{"compound": "CuCd2InS4", "space_group": "I-42m, No. 121", "method": "r²SCAN", "magnetic moment [μB per atom]": 0.00}
{"compound": "Sc3Ge4", "space_group": "Cmcm, No. 63", "method": "r²SCAN", "bulk modulus [GPa]": 91}
{"compound": "HfP2O7", "space_group": "P2_1/c, No. 14", "method": "r²SCAN", "bulk modulus [GPa]": 34}
{"compound": "RbCu2Sb2", "space_group": "I4/mmm, No. 139", "method": "r²SCAN+rVV10", "volume [Å³ per atom]": 23.6}
{"compound": "Ag2CdSnSe2S2", "space_group": "C2, No. 5", "method": "G0W0 with spin-orbit coupling", "calculated band gap [eV]": 0.98}
{"compound": "Ag2HgSiS4", "space_group": "Pmn21", "method": "HSE06", "calculated least direct gap [eV]": 1.68, "calculated band gap with spin-orbit coupling [eV]": 1.68}
{"compound": "Sr4Sn11ReO16", "space_group": "P1, No. 1", "method": "r²SCAN", "magnetic moment [μB per atom]": 0.00}
{"compound": "Ti2TaC3", "space_group": "Immm, No. 71", "method": "r²SCAN, Reuss's bound at 300 K", "Reuss bulk modulus at 300 K by r2SCAN [GPa]": 278.9}
{"compound": "Sc3MoO6", "space_group": "R-3, No. 148", "method": "r²SCAN+U", "magnetic moment [μB per atom]": 0.00}
{"compound": "chalcopyrite ZnSiP2(110) surface", "method": "the study of adsorption in HSE06 (starting from r²SCAN's structures)", "adsorption energy of CO by HSE06 [eV]": -0.34}
{"compound": "VSn2", "space_group": "Fddd", "method": "PBEsol", "shear modulus [GPa]": 58, "Young's modulus [GPa]": 148}
{"compound": "Mg2SeS", "space_group": "P-4m2", "method": "HSEsol", "formation energy [eV per atom]": -1.48}